Calculated properties

Calculations on Cu4PtNb (F-43m, no. 216) (-1.6% (110) biaxial strain) with MACE-MPA-0 (machine-learned potential) yield a strain energy E_s of 7.000 meV per atom and an average in-plane stress (σ_xx + σ_yy)/2 (tensile > 0) of -5.550 GPa. With HSE, we obtain for NbP2 (Immm) a volume of 15.9 A^3/atom.